Q³ α-cristobalite SiO2(101) surface (4.9 SiOH nm⁻²), band of the O-H stretch of weakly hydrogen-bonded OH bonded to Si (the higher in wavenumber of 2 such; 3 modes per cell) at the reacting site before the step O-H* + HfBr4 → O-HfBr3* + HBr, lateral cell size 1.6 nm² by DFT-PBEsol (remark: such values missed their lab check in r2SCAN+rVV10) → intensity-weighted centroid of the harmonic frequencies 3588 cm-1